Computed values

SmPO4 (space group P6222), temperature: 1200 | PET-OMat corrected by r2SCAN | CTE anisotropy Δα (max − min over a, b and c) between 300 K and 1200 K, from MD using a DFT-corrected force field: 11.4 ppm/°C | abs(mean αL) over 300–1200 K: 6.3 ppm/°C
orthorhombic Mn2RbAsS (space group #65) | HSE06 | calculated minimum direct energy gap: 2.10 eV
hexagonal Al3CoLu3Si2 (space group #189) | PBE | ρ_calc: 7.46 g/cm^3 | decomposition energy (negative if stable): -57 meV atom⁻¹ | E_coh: 4.81 eV per atom | total density of states (TDOS) at EF: 0.29 per eV per atom
monoclinic CdPbOCl2 (space group #12) | r²SCAN | volume per atom: 22.3 A^3/atom
monoclinic Mo2Ce2C3 (space group #12) | PBE | ΔHf: -0.29 eV per atom
orthorhombic BiPtSb (space group #29) | r2SCAN+rVV10 | bulk elastic modulus: 108 GPa
tetragonal PdLaSi (space group #109) | r²SCAN | ρ_calc: 6.75 g/cm^3 | decomposition energy (negative if stable): -33 meV atom⁻¹ | E_coh: 5.22 eV per atom | total density of states (TDOS) at EF: 0.57 per eV per atom
tetragonal Al2NiSc2Si4 (space group #139) | r²SCAN | ΔHf: -0.25 eV per atom
orthorhombic CuSi4P3 (space group #38) | r²SCAN | net magnetization: 0.00 Bohr magnetons per atom
triclinic V3O6P (space group #2) | r2SCAN+rVV10 | net magnetization: 0.00 Bohr magnetons per atom
FeIr (space group Pm-3m) | r²SCAN | maximum local moment m_max: 3.35 Bohr magnetons | net magnetization: 0.00 T | spin polarization ratio at the Fermi energy (absolute value): 0.0 % | energetic preference for ferromagnetism over the lowest-lying alternative ordering: -137.8 meV per magnetic atom
orthorhombic CoUB2 (space group #62) | r²SCAN | volume per atom: 11.2 A^3/atom
tetragonal BePd2Ni2 (space group #139) | r²SCAN | calculated band-gap energy: 0.00 eV
rhombohedral Lu3CsAs2Se2 (space group #166) | r²SCAN | r2SCAN-calculated ε_inf: 8.60
ZnBe2MoN4 (space group Pc) | r²SCAN | r2SCAN-calculated ε_inf: 6.79
K4Nb3O8F2 (space group Cmmm), no spin | r²SCAN | calculated band-gap energy: 0.00 eV